* trigonal InGeTe3 (P-31m), 2D sheet, 4-layer stack: HSE12 ionization potential 5.77 eV
* YHBrI, neutral H monovacancy (V_H) in a sheet, 36 atoms per supercell: HISS (remark: doubtful) ionization potential 4.46 eV
* Rb2LiIrH6 (P-3m1), (11-20) surface, 5.9 Å film: PBEsol ionization potential 3.89 eV
* tetragonal PbClI(100) slab (P4/nmm), 11.8-Å-thick slab: r²SCAN ionization potential 6.84 eV